| compound | space group | theory | remark | result |
|---|---|---|---|---|
| Os on GaAs(110) | - | r2SCAN meta-GGA | - | interfacial energy γ 1.99 J/m2 |
| Ba7SrPb4Ti4O24 | P-43m | HSE06 hybrid DFT | - | computed band-gap energy 3.0 eV |
| film of Al(111) on Sc2O2S(0001) | - | r2SCAN+rVV10 with HSE06 band edges | this method failed a lab check: a barrier's change between two metals on one substrate | Φ_Bn 0.424 eV; Φ_Bp 2.82 eV |
| PdSb2(100)/KH(100) junction | - | r2SCAN+rVV10 | this method failed a lab check: work of separation | ideal work of separation (W_sep) 0.260 J/m2 |
| Cu(110)/Sr3SiO(100) junction | - | r2SCAN+rVV10 | - | shortest interfacial contact distance 2.41 Å; potential step due to the interface dipole 2.45 eV |
| NaTh2B3N6 | C2/c | DFT (PBEsol) | - | theoretical density 6.97 g/cc |
| Rh(001) bonded to LaAlO3(10−10) | - | r2SCAN+rVV10 | - | interfacial spacing d 1.51 Å |
| Fm-3m Cu(110) on R-3 ZnSnF6(01-12), fit 2 | - | r2SCAN+rVV10 with HSE06 band edges | this method failed a lab check: a barrier's change between two metals on one substrate | Φ_Bn 0.162 eV; Φ_Bp 6.16 eV |
| WC contact to InGaAs2(110) | - | r2SCAN with HSE06 band edges | this method failed a lab check: a barrier's change between two contacts on one III–V crystal; this method failed a lab check: a barrier's change between two nitrides or other such compounds on Si or Ge | Φ_Bn -0.325 eV; Φ_Bp 0.843 eV |
| β-Al0.75In0.25GaO3/β-Al1.25In0.5Ga0.25O3 on β-Al1.25In0.5Ga0.25O3(−201) | - | a dielectric-dependent hybrid with spin–orbit coupling | this method failed a lab check: barrier for holes | VBM of β-Al0.75In0.25GaO3 relative to β-Al1.25In0.5Ga0.25O3 -0.0175 eV |
| ZnGa2O4(111)/InGaO3(0001) heterojunction | - | r2SCAN+rVV10 with HSE06 band edges | - | VBM of ZnGa2O4 relative to InGaO3 0.689 eV; CBM of ZnGa2O4 relative to InGaO3 1.81 eV |
| Mg2Si(111)/RbHoO2(10-14) heterojunction | - | r2SCAN+rVV10 with HSE06 band edges | 4f levels left out | VBM of Mg2Si relative to RbHoO2 3.84 eV; CBM of Mg2Si relative to RbHoO2 -0.689 eV |